DFT results

Calculations on the reaction Si-H + HCl → Si-Cl + H2 of one molecule with one Si-H bond in amorphous Si:H at 10 at.% H concentration (cell composition H<sub>12</sub>Si<sub>108</sub>) (at one 1.5 Å bond picked for a low product, with the attacked Si bonded to 1 H and 3 Si, and the leaving H to 1 Si, in the product) with r²SCAN+rVV10 (remark: a learned potential made the glass) yield a distance from the attacked Si to the molecule's Cl of 2.10 Å.